Simulation summary

Formula; Case; Functional; Bond order (Wiberg) of the B–O linkage to the departing fragment; q_IAO(central B) [e]; q_IAO(leaving O) [e]
the first intermediate in the aqueous cleavage of the B-O bond of B(OH)2-OSi(OH)3 (a cluster model of borosilicate glass) by water; "6 further explicit waters, in pure water, associative path; at this point: adduct"; ωB97M-V/SMD//B3LYP-D4; 0.80; 0.89; -0.90
second transition state in the aqueous cleavage of the B-O bond of B(OH)2-OSi(OH)3 (a cluster model of borosilicate glass) by HF; "no further explicit waters, etchant at 1 mol/L, associative path; at this point: H transfer"; ωB97M-V/SMD//B3LYP-D4; 0.68; 0.95; -0.93